r²SCAN on r²SCAN+rVV10 geometries run on β-Si₃N₄(0001) slab terminated by 6.0 NH₂ and 6.0 NH per square nanometer of surface, adsorbed product of the step N-H* + SiMe2(NMe2)2 → N-SiMe2(NMe2)* + HNMe2, adsorbate coverage of 0.67 per nm² (remark: the product may have lower forms) finished: change in vacuum level on adsorption (after minus before) = 0.09 eV
r²SCAN run on interstitial H in the HfO₂/Si(001) interface region, 0.3 Å into the Si from interface 1, the upper (001) face of Si against HfO2, bonded to 1 O at charge +1, bonded to 2 Hf at charge -1, Fermi level at the VBM of Si, against H2 molecules (remark: one site in one model; its depth differs with its charge; not checked against measurements) finished: E_f (q = +1) = -0.81 eV, E_f (q = -1) = 1.38 eV
HISS run on monoclinic Ga₂O₃, substitutional arsenic on the oxygen site, O site type: 4 × Ga at mean 2.01 Å, spin polarization 0 μB at q = +3 and 1 μB at q = +2, metastable minimum used for q = +2 (remark: it has rearranged away from the named sites; one charge is never the lowest (negative U); the carrier changes its orbital on the way; from an extrapolated curve; such barriers missed their lab check, and real ones can be far lower) finished: Eb,n (classical, CC diagram, q = +3 before capture) = 0.10 eV, electron capture barrier from Marcus theory (initial charge state +3) = 0.10 eV
r²SCAN+rVV10 run on rearranged form of bare C54-TiSi2(001), after adsorbing 0.6 Cl per nm², removal of one surface atom as Ti(g), surface area of 1.57 nm² per cell (remark: not checked against measurements; a rebuilt layer, which a real surface needn't reach; an upper bound) finished: E_removal (easiest site found, any ligands from the surface) = 6.88 eV